Calculated properties

Formula & Functional & Result \\
\hline
NaTmS$_2$ (10$\bar{1}$4) deposited on SrBi$_2$Ta$_2$O$_9$ (100) & r²SCAN+rVV10 & d$_{min}$ (film–substrate) 2.15 Å; interface dipole barrier -1.41 eV \\
Nb$_2$Se$_3$ (10$\bar{1}$) deposited on Lu$_2$O$_3$ (100) & r²SCAN+rVV10 & d$_{min}$ (film–substrate) 1.94 Å; interface dipole barrier 0.74 eV \\
LiZn (100) deposited on Ba$_2$In$_2$O$_5$ (100) & r²SCAN+rVV10 & d$_{min}$ (film–substrate) 1.83 Å \\
P63/mmc Ti(10-11) on P63/mmc MoS2(0001) & r²SCAN+rVV10 & d$_{min}$ (film–substrate) 2.34 Å; interface dipole barrier -0.81 eV \\
HfSiS (001) deposited on CdCN$_2$ (01$\bar{1}$2) & r²SCAN+rVV10 & d$_{min}$ (film–substrate) 2.43 Å; interface dipole barrier 0.72 eV \\
Fe (100) deposited on ZnAl$_2$Se$_4$ (100) & r²SCAN+rVV10 & d$_{min}$ (film–substrate) 2.43 Å; interface dipole barrier -1.71 eV \\
Ta$_3$B$_2$ (100) deposited on Ag$_2$GeS$_3$ (110) & r²SCAN+rVV10 & d$_{min}$ (film–substrate) 1.90 Å; interface dipole barrier -0.74 eV \\
PtCoO$_2$ (0001) deposited on Y$_6$WO$_{12}$ (10$\bar{1}$1) & r²SCAN+rVV10 & d$_{min}$ (film–substrate) 2.04 Å; interface dipole barrier 3.30 eV \\
MgSiAs$_2$ (100) deposited on ZnGeAs$_2$ (100), fit 4 & r²SCAN+rVV10 & closest approach of atoms across the junction 2.40 Å \\
Cu$_3$VS$_4$ (110) deposited on trigonal SiO$_2$ (10$\bar{1}$0) & r²SCAN+rVV10 & d$_{min}$ (film–substrate) 1.81 Å \\
V$_3$B$_2$ (110) deposited on CaMg$_2$N$_2$ (0001) & r²SCAN+rVV10 & d$_{min}$ (film–substrate) 1.75 Å; interface dipole barrier 2.02 eV \\
Ga (100) deposited on GeS (100) & r²SCAN+rVV10 & d$_{min}$ (film–substrate) 2.75 Å; interface dipole barrier 0.11 eV \\